| compound | case | method | quadrupole coupling eQVzz/h of ²⁷Al [MHz] | net spin on the atom (in its Voronoi cell) [electrons] |
|---|---|---|---|---|
| corundum (aluminium oxide) | vacancy–hydrogen defect pair (V_{Al}–H_{i}), charge -1, spin 1/2, about C1 symmetry, nucleus: Al with 6 O at 1.75 to 2.08 Å, 1.94 Å from the atom with the most spin | r2SCAN on HSE06 geometries | -5.17 | -0.006 |